InAl3P4 (P-43m), interstitial Cu, an ordered alloy
functional: DFT-r2SCAN
Bader charge of the Cu atom (defect charge +1): 0.25 e